First-principles data

compound; symmetry; method; result
AsMoNaS; R3m, #160; r²SCAN+rVV10; theoretical bandgap 1.12 eV
MnNiGa; I4mm; DFT-r2SCAN; atomic volume 13.1 Å³/atom